Simulation summary

Calculations on the Ga + Pb system (two neutral atoms in free space) (unrestricted formalism, lowest electronic state obtained) with scalar-relativistic r²SCAN yield a net number of unpaired electrons at 0.35 Å of 3, a net number of unpaired electrons at 0.45 Å of 1, a net number of unpaired electrons at 0.5 Å of 1, a net number of unpaired electrons at 0.6 Å of 1, a net number of unpaired electrons at 0.7 Å of 1 and a net number of unpaired electrons at 0.8 Å of 1. Calculations on the Mg + Ti system (two neutral atoms in free space) (unrestricted formalism, lowest electronic state obtained) with scalar-relativistic CCSD(T) (remark: unlike r2SCAN's) yield a net number of unpaired electrons at 1.4 Å of 0.00, a net number of unpaired electrons at 1.5 Å of 0.00 and a net number of unpaired electrons at 1.6 Å of 0.00. With scalar-relativistic MP2, we obtain for the Cl + Zr system (two neutral atoms in free space) (unrestricted formalism, lowest electronic state obtained) (remark: less sure, as one determinant describes the pair poorly; unlike r2SCAN's) a net number of unpaired electrons at 2 Å of 1. With scalar-relativistic r²SCAN, we obtain for the Ni + Kr system (two neutral atoms in free space) (unrestricted formalism, lowest electronic state obtained) a net number of unpaired electrons at 0.6 Å of 0.00, a net number of unpaired electrons at 0.7 Å of 2, a net number of unpaired electrons at 0.8 Å of 0.00, a net number of unpaired electrons at 0.9 Å of 0.00, a net number of unpaired electrons at 1 Å of 0.00 and a net number of unpaired electrons at 1.1 Å of 0.00. Calculations on the V + Os system (two neutral atoms in free space) (unrestricted formalism, lowest electronic state obtained) with scalar-relativistic r²SCAN (remark: spin-contaminated, so the true ground state's may differ) yield a net number of unpaired electrons at 1.8 Å of 1. Calculations on the Al + Mn system (two neutral atoms in free space) (unrestricted formalism, lowest electronic state obtained) with scalar-relativistic Hartree-Fock (remark: unlike r2SCAN's) yield a net number of unpaired electrons at 2 Å of 8 and a net number of unpaired electrons at 2.2 Å of 8. Calculations on an isolated pair of neutral Se and I atoms (lowest electronic state found, spin-unrestricted) with scalar-relativistic r²SCAN yield a net number of unpaired electrons at 2.2 Å of 1 and a net number of unpaired electrons at 2.4 Å of 1. With scalar-relativistic LDA, we obtain for an isolated pair of neutral Cr and Y atoms (lowest electronic state found, spin-unrestricted) (remark: unlike r2SCAN's) a net number of unpaired electrons at 0.3 Å of 1. With scalar-relativistic ωB97M-V, we obtain for an isolated pair of neutral Ba and Au atoms (lowest electronic state found, spin-unrestricted) (remark: unlike r2SCAN's) a net number of unpaired electrons at 0.45 Å of 1. With scalar-relativistic r²SCAN, we obtain for an isolated pair of neutral H and Mn atoms (lowest electronic state found, spin-unrestricted) a net number of unpaired electrons at 0.05 Å of 4, a net number of unpaired electrons at 0.07 Å of 4, a net number of unpaired electrons at 0.1 Å of 4, a net number of unpaired electrons at 0.125 Å of 4, a net number of unpaired electrons at 0.15 Å of 4 and a net number of unpaired electrons at 0.2 Å of 4. Calculations on the isolated neutral Ru–Ru diatomic system (unrestricted formalism, lowest electronic state obtained) with scalar-relativistic Hartree-Fock (remark: unlike r2SCAN's) yield a net number of unpaired electrons at 0.45 Å of 4, a net number of unpaired electrons at 0.5 Å of 6, a net number of unpaired electrons at 0.8 Å of 6, a net number of unpaired electrons at 0.9 Å of 6, a net number of unpaired electrons at 1 Å of 6 and a net number of unpaired electrons at 1.8 Å of 4. Calculations on an isolated pair of neutral Li and Ta atoms (lowest electronic state found, spin-unrestricted) with scalar-relativistic r²SCAN (remark: spin-contaminated, so the true ground state's may differ) yield a net number of unpaired electrons at 0.4 Å of 2.